Calculated properties

tetragonal GaPdMg (I4mm)
functional: MACE-MPA-0 (machine-learned potential)
formation energy: -0.57 eV per atom

hexagonal Cr$_{3}$Nb$_{2}$Si (P6$_{3}$/mmc)
functional: DFT (PBEsol)
formation energy: -0.37 eV per atom

PtPd3Bi8 (R-3)
functional: DFT (PBEsol)
formation energy: -0.22 eV per atom

monoclinic Ni$_{3}$La$_{2}$Si$_{2}$ (C2/m)
functional: PET-OMat-S (machine-learned potential)
formation energy: -0.62 eV per atom

orthorhombic InAg$_{2}$Au$_{3}$ (Pmmn)
functional: HSE06 hybrid DFT
remark: doubtful: it includes the strain energy of another functional's geometry
formation energy: -0.11 eV per atom

Ta2MoMn (P4/mmm)
functional: MACE-MPA-0 (machine-learned potential)
formation energy: -0.21 eV per atom

orthorhombic GaAl$_{2}$Ni$_{3}$Gd$_{3}$ (Amm2)
functional: r2SCAN meta-GGA
remark: doubtful: it includes the strain energy of another functional's geometry
formation energy: -0.56 eV per atom

hexagonal CrZrGe (P-62m)
functional: DFT (PBEsol)
formation energy: -0.52 eV per atom